First-principles data

Compound & Symmetry & Case & Theory & Change in volume [%] \\
\hline
CaGaSn & P63/mmc, #194 & external pressure of 1 GPa & DFT (r2SCAN) & -2.086 \\